Computed values

| Crystal | System | Method | Remark | E_seg relative to a substitutional site in bulk WSi2 (negative if bound) [eV] |
|---|---|---|---|---|
| Ni substitution for W at the (114)[1-10] symmetric tilt GB in C11b-type WSi2 | solute at the W site with the most free volume, 1 atom per 0.82 nm² | r²SCAN | not checked against measurements | -1.43 |